Calculated properties

compound	case	theory	remark	computed median band gap E$_{g}$ at Γ (band tails included) [eV]
a-CaMgSi$_{2}$O$_{6}$	over 5 supercells of 110 atoms each	rev-vdW-DF2 on r2SCAN+rVV10 geometries	a learned potential made the glass	3.96